First-principles data

formula & system & method & remark & adsorption energy before reaction (negative if bound) [eV] \\
\hline
α-cristobalite SiO₂(101), θ(F) = 4.9 nm⁻² & etch step (*O)2SiF2 + F(g) → (*O)SiF3 + *O• (F• breaking the Si-O back bond, from the Si side; once the site has reacted with 1 HF), periodic surface cell, 1.63 nm² in area & HSE06-D3(BJ)//r²SCAN+rVV10 & not checked against measurements; a structure isn't fully relaxed & -0.12 \\